Simulation summary

According to PET-OMAD-S (machine-learned potential), the (10-10) surface plane of molybdenum nitride (MoN) (P6_3/mmc, no. 194) (4.9-Å-thick slab) has a surface energy σ of 1.74 J/m2.
According to PET-OMat-S (machine-learned potential), the (11-20) GeSi4C surface (P3m1, no. 156) (7.2-Å-thick slab) has a surface energy σ of 0.76 J/m2.
At the PBE level, the (11-20) surface of In2PSb (R3m) (8.7 Å film) (remark: doubtful: it includes the strain energy of another functional's geometry) shows a surface energy σ of 0.34 J/m2.
At the PBE level, the (110) surface of B2 TiZn (Pm-3m) (10.9 Å film) (remark: doubtful: it includes the strain energy of another functional's geometry) shows a surface energy σ of 2.16 J/m2.
According to PBE, the (100) intermetallic SrAl4 surface (I4/mmm, no. 139) (6.6-Å-thick slab) (remark: doubtful: it includes the strain energy of another functional's geometry) has a surface energy σ of 0.90 J/m2.
According to SevenNet-0 (machine-learned potential), the (110) surface of YInN2 (P4/mmm) (4.8 Å film) has a surface energy σ of 0.78 J/m2.
At the LDA+U level, the (001) surface of TiO2-II (Pbcn) (7.3 Å film) (remark: doubtful: it includes the strain energy of another functional's geometry) shows a surface energy σ of 1.80 J/m2. Experimentally, TiO2 (rutile, P42/mnm) has a mean surface energy of 2.2 J/m² (calorimetry).
According to PET-MAD-S 1.6 (machine-learned potential), the (100) surface of RuB2 (Pmmn) (8.6 Å film) has a surface energy σ of 2.90 J/m2.
At the LDA level, the (001) intermetallic NiAl2 surface (Immm, no. 71) (12.0-Å-thick slab) (remark: doubtful: it includes the strain energy of another functional's geometry) shows a surface energy σ of 1.97 J/m2.
At the PBE+D3(BJ) level, the (10-10) wurtzite AlAs surface (P6_3mc, no. 186) (10.5-Å-thick slab) (remark: doubtful: it includes the strain energy of another functional's geometry) shows a surface energy σ of 0.84 J/m2.
According to PET-OMAD-S (machine-learned potential), the (100) surface plane of rubidium potassium sulfide (RbKS3) (Cmc2_1, no. 36) (7.4-Å-thick slab) has a surface energy σ of 0.25 J/m2.
According to PET-OMat-S (machine-learned potential), the (0001) hexagonal Gd2O3 surface (P-3m1, no. 164) (5.8-Å-thick slab) has a surface energy σ of 0.70 J/m2.